First-principles data

According to PBEsol+DMFT, HfMn2S6 (space group P-3m1) has a calculated bandgap of 0.47 eV.

At the r2SCAN+SOC level, ZnPt2Sc (space group P4/mmm, tetragonal) shows an E_f of -1.01 eV per atom.

According to MACE-MPA-0 (machine-learned potential), HfGeO4 (space group Cmmm) has a polycrystalline shear modulus in the Voigt-Reuss-Hill approximation of 104.3 GPa, a VRH Young's modulus of 265.4 GPa, a VRH Poisson's ratio of 0.273, a longitudinal wave velocity of the polycrystalline aggregate of 6.545 km/s, a transverse elastic wave velocity in the polycrystal of 3.659 km/s and a θ_D from the mean sound velocity of 542.0 K.

At the BEEF-vdW level, SrBa2H3O3Br3 (space group R3, rhombohedral) shows a V/N of 22.7 Å3/atom.

According to PET-OMat-S (machine-learned potential), CuIr2Nb (space group P4/mmm, tetragonal) (remark: without LO-TO splitting) has a highest phonon wavenumber at q = 0 (without LO–TO splitting) of 196 1/cm.

According to vdW-DF3-opt2, PbTi2 (space group P63/mmc, hexagonal) has a V/N of 18.8 Å3/atom.

According to HSE06, InZnAgMn (space group P4mm, tetragonal) has a net magnetic moment μ of 1.02 μB per atom.

According to PBEsol, CoSnCl5F (space group P1) (at 0.5 GPa) has a largest on-site spin moment of 2.432 Bohr magnetons.

At the r²SCAN level, Rb2ZnF6 (space group Fm-3m) shows a softest optical mode frequency at q = 0 (negative if unstable) of 87.63 1/cm.

According to rVV10, PbCdTe2 (space group P3m1) (remark: without LO-TO splitting) has a highest phonon wavenumber at q = 0 (without LO–TO splitting) of 157 1/cm.

At the HSE06 level, Pd2Fe2Cr (space group I4/mmm, tetragonal) shows a net magnetic moment μ of 2.03 μB per atom.

At the PET-OMAD-S (machine-learned potential) level, CdCa4Ba (space group P4/mmm, tetragonal) shows an elastic stiffness c44 of 14.26 GPa, a VRH Poisson's ratio of 0.255, a longitudinal wave velocity of the polycrystalline aggregate of 3.304 km/s, a transverse elastic wave velocity in the polycrystal of 1.895 km/s and a θ_D from the mean sound velocity of 185.7 K.

At the PBEsol level, AlP (space group P42/mnm) (on the lattice of AlAs) (remark: without LO-TO splitting) shows a highest phonon wavenumber at q = 0 (without LO–TO splitting) of 394 1/cm.

At the B3LYP level, RaSrSTe (space group R3m) shows a calculated smallest valence-to-conduction band gap at the same k-point of 3.468 eV.

According to MN12-L, ordered HfSi0.5Ge0.5 (space group Amm2, orthorhombic) (remark: doubtful) has a ⟨v_F⟩ of 4.386 10⁵ m/s.

According to WC, Mo3Cu (space group P2/m) has a softest optical mode frequency at q = 0 (negative if unstable) of 61.61 1/cm.

According to HSE06, Li5YF8 (space group I-4m2, tetragonal) has a V/N of 10.1 Å3/atom.

At the PBEsol+SOC level, SnSc3 (space group P63/mmc, hexagonal) shows an average DOS within approximately ±0.2 eV of the Fermi level of 1.815 states/eV per atom.

At the HSE06 level, CuPN2 (space group I-42d) (-1.6% biaxial strain in the (110) plane) shows a calculated smallest valence-to-conduction band gap at the same k-point of 3.633 eV.

At the LDA level, BiSbTe3 (space group Cm, monoclinic) (remark: doubtful: it includes the strain energy of another functional's geometry) shows an E_f of -0.12 eV per atom.

At the PBEsol+SOC level, K2H2Se (space group C2/c, monoclinic) (remark: doubtful) shows an electron effective mass m* of 0.59 mₑ.

At the HSE06 level, InZrHf (space group I4mm, tetragonal) shows an average DOS within approximately ±0.2 eV of the Fermi level of 0.808 states/eV per atom and a ⟨v_F⟩ of 3.909 10⁵ m/s.

At the r²SCAN level, Sc2YS3 (space group P-3m1, trigonal) shows an average DOS within approximately ±0.2 eV of the Fermi level of 0.473 states/eV per atom, a polycrystalline shear modulus in the Voigt-Reuss-Hill approximation of 55.89 GPa, a VRH Young's modulus of 142.1 GPa, an elastic stiffness c11 of 173.2 GPa, an elastic stiffness c12 of 54.66 GPa and an elastic stiffness c13 of 81.37 GPa.

At the MS0 level, IrPS (space group P213, cubic) shows a V/N of 14.9 Å3/atom.

At the LDA level, ordered In0.5Ga0.5Sb0.75As0.25 (space group P3m1, trigonal) (+3% biaxial strain in (0001), no Poisson relaxation) shows an average DOS within approximately ±0.2 eV of the Fermi level of 0.092 states/eV per atom, a strain energy E_s of 18.62 meV atom⁻¹ and a direction-averaged in-plane stress σ_ip (positive for tension) of 3.162 GPa.

According to PBEsol, GaCuPtLa (space group R3m, rhombohedral) has a calculated bandgap of 0.00 eV.

At the TPSS level, ordered Ge0.625Si0.375 (space group R3m, rhombohedral) shows a calculated smallest valence-to-conduction band gap at the same k-point of 0.742 eV.

At the r²SCAN level, ordered Mg0.2Cd0.2Zn0.6S (space group R3m, rhombohedral) shows a V/N of 21.3 Å3/atom.

At the HSE06 level, Cd2HgZn3Se6 (space group P3m1) (on the lattice of Cd2HgZn3S6) shows a calculated smallest valence-to-conduction band gap at the same k-point of 1.613 eV.

According to HISS, VYOSe2 (space group C2/m, monoclinic) (remark: doubtful) has a calculated bandgap of 0.95 eV.

At the PET-OMat-S (machine-learned potential) level, GaNi2Cu2Zr (space group Imm2, orthorhombic) ((001) plane strained biaxially by +1%) (remark: without LO-TO splitting) shows a highest phonon wavenumber at q = 0 (without LO–TO splitting) of 355 1/cm.

According to HSE06, Ag4ScY (space group C2/m, monoclinic) ((010) plane strained biaxially by +1.5%) has a V/N of 20.5 Å3/atom.